DFT results

- 3C-silicon carbide [F-43m], Au_Si defect, spin-polarized, total moment 2 μB at charge state +1 and 3 μB at charge state 0: HISS ΔQ in the one-dimensional configuration coordinate diagram (+1/0) 0.63 amu^½ Å, max. atomic displacement, +1/0 0.06 Å
- a-InGaZnO (In:Ga:Zn = 1:1:2), In atom (with a share of the trapped electrons; neighbours O at 2.10, 2.21, 2.22 and 2.64 Å; nearest metal Zn at 2.60 Å; 1.75 Å from the defect) at an O vacancy with one H 3.1 Å away (charge -1; as H on metal; the missing O was bonded to 2 Ga and 1 Zn; the metals nearest to the vacant site are In at 1.8 Å, Zn at 2.1 Å, Ga at 2.7 Å, In at 3.0 Å and Ga at 3.1 Å): LAK ΔSCF on r2SCAN geometries (remark: not checked against measurements; a learned potential made the glass; it may ionize in a larger cell; metals trap two of the electrons, and in HSE06 such forms are almost never as stable as charge +1; without the cell's charged background, about 0.2 eV higher per unit of positive charge) In 3d binding energy relative to the average for indium in the defect-free film -0.65 eV
- initially clean Si(111)-(2×2) adatom–rest-atom surface after adsorption of 15.6 Br atoms per nm², 1.53 nm² slab cell: r2SCAN+rVV10 (remark: a rebuilt layer, which a real surface needn't reach; from a provisional projection) mean Br-Si ICOHP for added bromine bonded to 1 Si -6.11 eV, ⟨ICOBI⟩(Br–Si), added Br, CN_Si = 1 0.88
- outward N diffusion at the Al-terminated (110) surface of γ-TiAl, indices of the four-atom cell, the most weakly bound atom of an adsorbed layer of 4.4 N atoms/nm² (3 per cell), with the others left on the surface, from its most stable site 2.15 to 5 Å deep to that up to 2.15 Å deep: rev-vdW-DF2 + harmonic transition-state theory (remark: not checked against measurements; the shallow and deep sites lie at nearly one depth) log₁₀(k/s⁻¹) at 200 °C -9.9, log₁₀(k/s⁻¹) at 300 °C -5.9, log₁₀(k/s⁻¹) at 400 °C -3.1
- 6L MoS2 stack with AbA BcB CaC BcB CaC BcB stacking, stacking sequence read from the bottom up, capital letters denote anions: r2SCAN+rVV10 (remark: not checked against measurements) Ev(Γ) vs. top-surface vacuum level -5.476 eV, VBM weight on layer 1 from the bottom 2 %, VBM weight on layer 2 from the bottom 14 %, VBM weight on layer 3 from the bottom 31 %, VBM weight on layer 4 from the bottom 30 %, VBM weight on layer 5 from the bottom 20 %
- Mn substituting for Al at the Σ11 (113)[1-10] symmetric tilt grain boundary in L12 Al3Sc, 0.9 solute atoms per nm²: r²SCAN min. Mn-Al interatomic distance, d_min 2.82 Å, min. Mn-Sc interatomic distance, d_min 2.93 Å, net atomic charge of the Mn solute from Bader analysis -0.31 e, GB expansion along the plane normal, referenced to the clean GB 0.00 Å, Mn impurity moment 3.79 μ_B
- hexagonal MoP (molybdenum phosphide) [P-6m2], vacancy-mediated bismuth diffusion, replacing molybdenum, with a molybdenum-site vacancy as its partner: PBEsol on r2SCAN geometries (remark: not checked against measurements; a structure wasn't relaxed in its final electronic state) vacancy–solute binding energy, positive for attraction 0.48 eV
- a free-standing (101) film of 8 cation layers cut from polar orthorhombic (Pca21) Hf0.5Zr0.5O2, polar axis c, Hf and Zr in alternate planes, with 3 HCl taken up on each face per 37 Å² cell: one-shot HSE06 on r2SCAN+rVV10 orbitals and geometries (remark: not checked against measurements) relative energy of the parent bulk polymorph, referenced to bulk monoclinic P21/c 66.1 meV per cation
- bixbyite indium oxide, N_i defect, spin-polarized, total moment 2 μB at charge state +1 and 1 μB at charge state 0: r2SCAN + one-dimensional multiphonon theory with HSE06 coupling (remark: from an extrapolated curve; other routes probably dominate; such values missed their lab check badly, and real capture can be far faster) electron capture cross section by direct multiphonon emission at room temperature for the defect in charge state +1 5.1e-20 cm²
- amorphous phase of La2Hf2O7, reaction La-O + HCl → La-Cl + H-O of one molecule with one La-O bond, one representative site: d(La–O) = 2.55 Å, attacked La neighbors 8 O, leaving O neighbors 2 Hf + 2 La, ∠La–O–X = 95°, 99°, 129° from this bond: r2SCAN on r2SCAN+rVV10 geometries (remark: the same calculation in r2SCAN+rVV10 missed its lab check on reaction energies; a learned potential made the glass; other bonds change too; the search is unsure in glasses with a metal; the molecule falls apart with no barrier; the attacked bond doesn't fully break) energy of the product minus that of the free molecule plus the empty glass -0.71 eV
- TiN(111)–orthorhombic Hf0.5Zr0.5O2–TiN(111) sandwich structure with its oxygen content raised by 5.6 atoms/nm², added F atom (bonded to 1 Ti at 2.12 Å and 2 Zr at 2.14 to 2.25 Å; 2.1 Å into the orthorhombic Hf0.5Zr0.5O2 from the electrode's outer plane that the polarization points away from) at interstitial F (2.1 Å into the orthorhombic Hf0.5Zr0.5O2 from the electrode's outer plane that the polarization points away from) in a stack: r²SCAN (remark: one small model of the interface; the oxide has a head-to-head domain wall) fluorine net charge from Bader partitioning of the ground-state density -0.79 e, core-hole-induced increase in on-site electron occupation for bands within about 1 eV of EF 0.00
- orthorhombic HfO2 (hafnium oxide) [Pca2_1], Ti_Hf-V_O, charge +1, spin 1/2, on the O site with 4 Hf at a mean 2.18 Å, about C1 symmetry, nucleus: Hf with 7 O at 2.03 to 2.26 Å, 3.36 Å from the atom with the most spin: DD-PBE0 on HSE06 geometries (remark: hardly checked against measurements for such a metal; the electron may be partly the host's own; the isotropic part lacks core polarization) ¹⁷⁷Hf Fermi contact hyperfine interaction 11.0 MHz, ¹⁷⁷Hf anisotropic hyperfine parameter b (A∥ = a + 2b) -0.32 MHz